At the SevenNet-l3i5 (machine-learned potential) level, O₂SnZn in #74 shows a volume per atom of 18.6 Å³/atom.